First-principles data

When the Ce2Fe2O3S2(100) surface (space group I4/mmm, No. 139) (7.8 Å thick film) is calculated with PBEsol, the average nearest-neighbour interatomic distance is 2.171 angstrom, the slab thickness between the outermost nuclei is 6.014 angstrom and the shortest interatomic distance is 1.920 angstrom.
We ran PBEsol on a (100)-oriented film of YTi2Ir2 (approximately 8 Å thick, indexed in the ordered unit cell, with Pt on the outermost Ir sites) and found that its average nearest-neighbour interatomic distance is 2.561 angstrom, its thickness excluding van der Waals radii is 6.402 angstrom and its nearest-neighbor distance between a substituted site and the rest of the film is 2.428 angstrom.
We ran r²SCAN on the Nb2W3Mo4(10-10) surface (space group P-3m1, No. 164) (7.7 Å thick film) and found that its average nearest-neighbour interatomic distance is 2.611 angstrom, its slab thickness between the outermost nuclei is 6.321 angstrom and its shortest interatomic distance is 2.525 angstrom.
When a sheet of SbSeO (space group C2) (1 layer) is calculated with rVV10, the average nearest-neighbour interatomic distance is 2.159 angstrom, the thickness excluding van der Waals radii is 1.925 angstrom, the a-axis length is 3.777 angstrom and the unit cell dimension b is 14.98 angstrom.
We ran r²SCAN on the (110) surface of MgAuSb (space group F-43m) (11.4 Å film) and found that its average nearest-neighbour interatomic distance is 2.743 angstrom, its slab thickness between the outermost nuclei is 9.563 angstrom and its shortest interatomic distance is 2.619 angstrom.
We ran r²SCAN on the (110) surface of Ta3Nb5 (space group P4/mmm) (11.6 Å film) and found that its average nearest-neighbour interatomic distance is 2.781 angstrom, its slab thickness between the outermost nuclei is 9.245 angstrom and its shortest interatomic distance is 2.729 angstrom.
We ran r²SCAN on the Nb8In(100) surface (space group I4/mmm, No. 139) (19.7 Å thick film) and found that its average nearest-neighbour interatomic distance is 2.793 angstrom, its slab thickness between the outermost nuclei is 18.12 angstrom and its shortest interatomic distance is 2.632 angstrom.
When the RbAu3Si(11-20) surface (space group R3m, No. 160) (17.0 Å thick film) is calculated with PBEsol, the average nearest-neighbour interatomic distance is 2.584 angstrom, the slab thickness between the outermost nuclei is 17.04 angstrom and the shortest interatomic distance is 2.312 angstrom.
When the (110) surface of Cu2HgGeS2Se2 (space group Fmm2) (14.0 Å film) is calculated with r²SCAN, the average nearest-neighbour interatomic distance is 2.332 angstrom, the slab thickness between the outermost nuclei is 13.70 angstrom and the shortest interatomic distance is 2.207 angstrom.
When the (110) surface of Sc6S5 (space group C2/m) (15.5 Å film) is calculated with r²SCAN, the average nearest-neighbour interatomic distance is 2.511 angstrom, the slab thickness between the outermost nuclei is 14.33 angstrom and the shortest interatomic distance is 2.421 angstrom.
We ran r²SCAN on the Zr2Ag4Zn3(001) surface (space group Fmmm, No. 69) (13.4 Å thick film) and found that its average nearest-neighbour interatomic distance is 2.703 angstrom, its slab thickness between the outermost nuclei is 11.40 angstrom and its shortest interatomic distance is 2.506 angstrom.
When the Cd2ZnSSe2(11-20) surface (space group P3m1, No. 156) (10.3 Å thick film) is calculated with HSE06, the average nearest-neighbour interatomic distance is 2.465 angstrom, the slab thickness between the outermost nuclei is 9.059 angstrom and the shortest interatomic distance is 2.262 angstrom.